First-principles data

| Compound | Space group | System | Method | Remark | E_surf [J/m²] |
|---|---|---|---|---|---|
| Sn3Te4 | Pm-3m, no. 221 | (100) slab | r2SCAN+rVV10 | perhaps lowered by a distortion | 0.2 |
| Hf5Sb3Zn | P6_3/mcm, no. 193 | (11-20) slab | r2SCAN+rVV10 | - | 1.8 |
| AgZn2InS4 | I-4 | (103) surface | r2SCAN | - | 0.6 |
| AsGaSZn | R3m, no. 160 | (01-18) slab | r2SCAN+rVV10 | - | 0.8 |
| Pb2Pd3Sb | Cmc2_1, no. 36 | (111) slab | r2SCAN+rVV10 | - | 1.0 |
| BaGa2O3S | Imm2, no. 44 | (100) slab | r2SCAN | - | 0.9 |
| RbSe4Sm | P4/nbm, no. 125 | (111) slab | r2SCAN+rVV10 | - | 0.6 |
| MoTa3 | Immm, no. 71 | (103) slab | r2SCAN | - | 3.0 |
| GaPtSm | Pnma, no. 62 | (201) slab | r2SCAN | - | 1.3 |
| O18Ti11 | P1, no. 1 | (01-1) slab | r2SCAN | - | 1.3 |
| La4Ga6O15 | Ima2 | (211) surface | r2SCAN | perhaps lowered by a distortion | 1.3 |
| HgTe2Tl5 | I4/mcm, no. 140 | (100) slab | r2SCAN | - | 0.2 |
| MgHgS2 | P-4m2 | (001) surface | r2SCAN | may be polar | 1.6 |
| BaCeN2 | P6_3/mmc, no. 194 | (10-10) slab | r2SCAN | - | 0.7 |
| Co3Ni2Y | P6/mmm, no. 191 | (20-21) slab | r2SCAN | - | 2.1 |
| HfH2Te | R3m | (0001) surface | r2SCAN+rVV10 | may be polar | 0.9 |
| Sr2CuFeO3S | P4/nmm | (203) surface | r2SCAN | - | 0.9 |
| Na3Sr2SbO6 | C2/m | (10-1) surface | r2SCAN | - | 0.7 |
| ordered InSb0.125As0.875 | F-43m, no. 216 | (311) slab | r2SCAN | - | 0.7 |
| As4Mn5 | Cmc2_1, no. 36 | (010) slab | r2SCAN | - | 0.8 |
| Bi2O6Tl | P4_2/mnm, no. 136 | (110) slab | r2SCAN | - | 0.7 |
| Nb2Rh5 | Cmmm, no. 65 | (171) slab | r2SCAN | - | 2.5 |
| yttrium oxyselenide | I4/mmm, no. 139 | (102) slab | r2SCAN+rVV10 | - | 1.1 |
| AlFe14V | Cmmm, no. 65 | (111) slab | r2SCAN | - | 2.5 |
| sodium yttrium oxide | C2/c, no. 15 | (24-1) slab | r2SCAN | - | 0.8 |
| CoPt8 | I4/mmm | (301) surface | r2SCAN | - | 1.7 |
| elemental sulfur | R-3, no. 148 | (3-1-21) slab | r2SCAN+rVV10 | - | 0.2 |
| AgCdCuSe4Si | Pc, no. 7 | (010) slab | r2SCAN | - | 0.2 |
| HgRh4Y3 | R-3m, no. 166 | (01-18) slab | r2SCAN | - | 1.4 |
| MgCuSn | F-43m | (110) surface | r2SCAN | - | 1.0 |
| Cd3Zr2O7 | Cmc21 | (010) surface | r2SCAN | - | 1.1 |
| AlNOZn | Pmc2_1, no. 26 | (012) slab | r2SCAN | may be polar | 1.9 |